Calculated properties

Q: What does RPBE ΔSCF on r²SCAN+rVV10 geometries give for a C atom (bonded to 2 H, C and S) of intact adsorbed EtSH on (2×2)-O/Ru(0001) (0.25 ML, hcp hollow) (at a coverage of 0.99/nm²) (remark: its lab check passed, but had no case like this)?
A: The BE(C 1s) relative to the Fermi edge with single-line experimental calibration is 284.91 eV.

Q: What does HSE06 on r²SCAN geometries give for an O atom (bonded to 3 In; 2.79 Å from the defect) at an O vacancy holding one H (charge +1; as H on metal; the missing O was bonded to 3 In; nearest metals In at 2.0 Å, In at 2.5 Å, Zn at 2.8 Å, In at 2.9 Å and In at 3.3 Å) in amorphous In-Ga-Zn oxide (In:Ga:Zn = 4:2:3) (remark: such values missed their lab check; a learned potential made the glass)?
A: The C_Q(¹⁷O) is 5.88 MHz.

Q: What does HSE06 on r²SCAN geometries give for an O atom (bonded to 2 In, 1 Ga and 1 Zn; 2.78 Å from the defect) at interstitial H (charge -1; as a hydroxyl; nearest metals In at 2.3 Å, Ga at 2.5 Å, In at 2.5 Å, Ga at 2.8 Å and Zn at 3.0 Å) in a-InGaZnO4 cooled at a rate of 3 × 10¹² K/s (remark: such values missed their lab check; a learned potential made the glass; metals trap two of the electrons, and in HSE06 such forms are almost never as stable as charge +1)?
A: The C_Q(¹⁷O) is -1.72 MHz.

Q: What does rev-vdW-DF2 give for solid Er(phen)(acac)3 (molecular crystal in the P21/c structure, primitive cell of 4 formula units)?
A: The volumetric mass density is 1.581 g/cm3 and the unique-axis cell parameter is 20.745 angstrom.

Task: estimate the CCSD(T)//ωB97X-D3(BJ) result for the gas-phase dissociative electron attachment e⁻ + InH(OtBu) → In(OtBu) + H⁻ (remark: not checked against measurements).
Answer: thermochemical onset at 0 K 0.11 eV

Task: estimate the DFT (PBEsol) result for BaTiO3 in its perovskite form ((111) film at +2% biaxial strain, space group Cm, pseudocubic axes a ≤ b ≤ c) (remark: not checked against measurements).
Answer: average a-axis polar displacement of titanium atoms 0.131 angstrom, mean Ti polar displacement along the b axis 0.134 angstrom and site-averaged Ti polar displacement δ_c 0.134 angstrom

Task: estimate the PBE0-D3(BJ) result for gaseous BHCl2.
Answer: B-Cl bond distance 1.73 angstrom and B-H bond distance 1.19 angstrom

Task: estimate the transition-state theory on rev-vdW-DF2//r²SCAN+rVV10 result for the etch step (*Si)SiBr3 + Br2(g) → *SiBr + SiBr4(g) (Br2 breaking the last Si-Si back bond) on Si(111) covered by 1 ML H (one per top Si atom) (1.15 nm² slab cell) (remark: r2SCAN+rVV10 missed its lab check on barriers; a lower path may exist).
Answer: log10 of the gas-surface reaction rate per open site in s⁻¹ at 1 Torr and 25 °C, gas phase as the initial state -14.8, log10 of the gas-surface reaction rate per open site in s⁻¹ at 1 Torr and 250 °C, gas phase as the initial state -7.6, log10 of the gas-surface reaction rate per open site in s⁻¹ at 1 Torr and 600 °C, gas phase as the initial state -3.6, base-10 logarithm of the forward rate constant in s⁻¹ at 25 °C, with the adsorbed state as the initial state -9.5, base-10 logarithm of the forward rate constant in s⁻¹ at 250 °C, with the adsorbed state as the initial state -0.2 and base-10 logarithm of the forward rate constant in s⁻¹ at 600 °C, with the adsorbed state as the initial state 4.8

Q: What does ωB97X-D3(BJ) give for gaseous BiF5⁻ (doublet, anion of: bismuth pentafluoride)?
A: The shortest Bi–F bond length (central atom to ligand) is 2.072 angstrom, the longest Bi–F distance from the central atom to a ligand is 2.090 angstrom, the θ_min(F–Bi–F) is 90 degrees and the maximum bond angle θ(F-Bi-F) is 180 degrees.

Q: What does B2GP-PLYP-D3(BJ)//ωB97X-D3(BJ) give for the gas-phase dissociative ionization e⁻ + GeCl2(NMe2) → GeCl(NMe2) + Cl⁺ + 2 e⁻ (remark: not checked against measurements)?
A: The thermochemical onset at 0 K is 14.83 eV.

Q: What does r²SCAN-D4//ωB97X-D3(BJ) give for the formation of the HfCl3⁺/Cl⁻ ion pair in electron collisions with free HfCl4 molecules (remark: not checked against measurements)?
A: The thermochemical onset at 0 K is 9.45 eV.

Task: estimate the r²SCAN+rVV10 result for amorphous HfO2 with 6.7 F per nm², with adsorbed WF6 (associative (non-dissociative) adsorption at 0.84 nm⁻²) (remark: one small patch, and a learned potential made the glass; the surface is metastable, as it has a lower form; a bond of the surface opens).
Answer: E_def(surface) 4.56 eV, adsorbate contribution to the deformation energy 4.26 eV, interaction term of the adsorption energy, with adsorbate and surface in their deformed geometries -10.53 eV and nonlocal vdW term of the adsorption energy -0.51 eV